Calculated properties

Q: What does RPBE on r2SCAN geometries give for a Pt substitutional on N (PtN) in Ta4N5 (No. 87) (lowest-energy inequivalent site, rich limits bounded by the elemental phases or spontaneous vacancy formation, competing compounds not considered) (remark: not checked against measurements)?
A: The solution energy (Ta-rich, Pt from bulk Pt) is 1.69 eV and the solution energy (N-rich, Pt from bulk Pt) is 3.10 eV.

Task: estimate the DD-r2SCAN result for a Na substitutional on Ga (NaGa) in zinc-blende GaAs (net magnetization 0 μB (q = 0), 1 μB (q = -1)) (remark: the spin is unsure; may be a broken-symmetry spin state).
Answer: transition level above valence band (0/-1) 0.22 eV and transition level below conduction band (0/-1) 1.12 eV

Task: estimate the GGA-PBEsol result for the band of the C-C stretch of CH3 bonded to C (mixed with the N-C stretch of CH3 bonded to N; the higher in wavenumber of 2 such; 2 modes per cell) at the reacting site before the step O-H* + (O)2Hf(NEtMe)2* → (O)3Hf(NEtMe)* + HNEtMe (earlier: Hf(NEtMe)4 binds at O-H and loses NEtMe as HNEtMe, then the grafted group loses NEtMe as HNEtMe to another O-H) on OH-terminated amorphous SiO2 (4.1 OH nm⁻²) (simulation cell of 1.5 nm²) (remark: not checked against measurements; one small patch, and a learned potential made the glass).
Answer: infrared intensity (per cell, field normal to the surface) 14 km/mol

Task: estimate the optB88-vdW//rev-vdW-DF2 result for the surface reaction CH3OH(ads) → CH2OH(ads) + H(ads) on Rh(211) precovered with 1.7 ethylcyclopentadienyl groups per nm² (A = 1.78 nm²) (remark: the same calculation in rev-vdW-DF2 missed its lab check on clean surfaces' barriers; any barrier to entering the layer is left out).
Answer: energy of the transition state relative to the gas-phase reactant -0.16 eV

Q: What does HSE06 ΔSCF on r2SCAN geometries give for an O atom (neighbours Zn at 2.00 Å (which has 4 O), In at 2.08 Å (5 O), In at 2.23 Å (6 O), In at 2.27 Å (6 O)) in a-InGaZnO (In:Ga:Zn = 3:2:1) (defect-free quenched configuration #7) (remark: not checked against measurements; a learned potential made the glass)?
A: The core-level O 1s binding-energy shift (relative to its element's mean in the defect-free film) is 0.17 eV.

Q: What does PBEsol on HSE06 geometries give for a Zr–F defect pair (ZrHf–FO) in monoclinic HfO2 (charge 0, spin 1/2, on the O site with 3 Hf at a mean 2.08 Å, about C1 symmetry, nucleus: Zr with 6 O at 2.13 to 2.27 Å and 1 F at 2.22 Å, part of the defect and with the most spin) (remark: hardly checked against measurements for such a metal; much of the isotropic part may be the PAW potential's error; the isotropic part is numerically unsure by about 3 MHz; the orbital term is left out, and may be large; the isotropic part lacks core polarization)?
A: The isotropic ⁹¹Zr hyperfine coupling a is 64.5 MHz.

Task: estimate the harmonic transition-state theory on RPBE//rev-vdW-DF2 result for the reaction HfCp2Cl2* + SiI3* → HfCp2Cl* + SiClI3* on Si-terminated HfSi(210) (axes b < c < a) (remark: an adsorbate has partly split; a pose with a barely broken bond is lower; only an estimate, as no saddle converged).
Answer: log10 of the backward rate constant in s⁻¹ (300 °C, per site at unit coverages) 10.6

Q: What does RPBE give for interstitial C at the Σ5 (310)[001] symmetric tilt grain boundary in bcc Mo (GB area per C atom 0.31 nm², pulled perpendicular to the GB at 0 K with Poisson contraction suppressed, GBs spaced 13 Å apart in a 52-site bicrystal of minimum transverse size 5.2 Å) (remark: not checked against measurements; too small to tell from the scatter between runs)?
A: The change in the ideal tensile strength from the clean boundary's is 9.9 %.